Simulation summary

intermetallic MoFe$_{4}$Pt$_{5}$ [P4/mmm, tetragonal]
functional: r2SCAN
number of 4d electrons per molybdenum atom in filled states: 5.2
occupied Mo 4d band centre relative to E$_{F}$: -3.03 eV
number of 3d electrons per iron atom in filled states: 6.5
occupied Fe 3d band centre relative to E$_{F}$: -3.30 eV
number of 5d electrons per platinum atom in filled states: 9.0
occupied Pt 5d band centre relative to E$_{F}$: -3.96 eV

Hf2MnRu [Fm-3m]
functional: r2SCAN
mean Bader atomic volume of hafnium: 13.9 Å³
mean Bader atomic volume of manganese: 16.2 Å³
mean Bader atomic volume of ruthenium: 23.0 Å³

ZrTiFe [Imma]
functional: r2SCAN
Zr magnetic moment: -0.43 μB
Ti magnetic moment: -0.71 μB
Fe magnetic moment: 2.17 μB

calcium plutonium telluride (Ca$_{5}$PuTe$_{6}$) [C2/m, monoclinic]
functional: r²SCAN+rVV10
computed band-gap energy: 0.0 eV

KCuThS3 [Cmcm]
functional: r2SCAN
B/G ratio: 2.03
longitudinal sound velocity: 3.50 km/s
transverse sound velocity: 1.91 km/s
mean sound speed: 2.13 km/s
Debye temp.: 217 K
minimum lattice thermal conductivity: 0.48 W/m·K

Cs3SnSb3 [Cm]
functional: r²SCAN+rVV10
plasma energy: 0.24 eV
√⟨v_F²⟩: 2.51 ×10⁵ m/s
smallest intraband plasma frequency: 0.13 eV
largest intraband plasma frequency: 0.29 eV

intermetallic Sc$_{2}$Pt$_{9}$Bi [P4/mmm, tetragonal]
functional: r2SCAN
EFG tensor eigenvalue V$_{zz}$ for Sc: -0.09 ×10²¹ V/m²
quadrupole asymmetry parameter for scandium: 0.00
size of the Sc NMR quadrupolar coupling C$_{Q}$: 0.485 MHz
highest NQR transition frequency for Sc: 0.104 MHz
EFG tensor eigenvalue V$_{zz}$ for Bi: 13.8 ×10²¹ V/m²
quadrupole asymmetry parameter for bismuth: 0.00

K$_{4}$NiP$_{2}$S$_{8}$ [P-1, triclinic]
functional: r²SCAN+rVV10
E$_{form}$: -1.0 eV/atom